DFT results

Task: estimate the r²SCAN+rVV10 result for Rb5GaAs2 [R-3m].
Answer: absorption cross section per unit volume of a small sphere in water from 400 to 700 nm 5.5 μm²/μm³ and absorption cross section per unit volume of a small sphere in water from 700 to 1350 nm 22 μm²/μm³